First-principles data

Crystal & Symmetry & Case & Functional & Remark & Result \\
\hline
monoclinic hafnia & P21/c & La replacing Hf adjacent to Si replacing Hf & HSE06 & the host may rearrange around La_Hf–Si_Hf(+2); shallow levels aren't counted & max. stable charge state 2 e \\
3C-silicon carbide & - & B replacing Si adjacent to B replacing Si & HSE06 & shallow levels aren't counted & max. stable charge state 0 e; most negative stable charge state -2 e \\